The recoil ejection of HfF from the surface of initially bare monoclinic HfO2(-111), then modified (O replaced by 2 F: 1.5 per nm²) (kick along the outward normal to the group HfF as a whole with ligands that it shared with its neighbours, which has 6 Hf-O and 1 F-Hf bonds to the surface and whose Hf lies 1.93 Å below the highest atom, 1.31 nm² cell at 0 K, one trajectory after a recoil of 25.41 eV, the departing fragment being the kicked atoms with any ligands that hung on them, less any that have broken away) was studied in r2SCAN molecular dynamics, where its Δz of the departing fragment at 90.25 fs equals 3.52 Å, its Δz of the departing fragment at 108.13 fs equals 4.01 Å, its Δz of the departing fragment at 130.89 fs equals 4.52 Å, its Δz of the departing fragment at 155.18 fs equals 5.04 Å, its Δz of the departing fragment at 177.11 fs equals 5.51 Å and its Δz of the departing fragment at 205.31 fs equals 6.04 Å.